First-principles data

When oxygen vacancy with incorporated nitrogen near the interface between amorphous Al2O3 and the amorphous In3GaZn2O8 beneath it (z = 2.6 Å into amorphous In3GaZn2O8, with z = 0 at interface 1) is calculated with HSE06 (remark: one site in one model; a metastable level; this method missed its lab check), the +1/0 CTL referenced to the VBM of amorphous In3GaZn2O8 is 1.06 eV.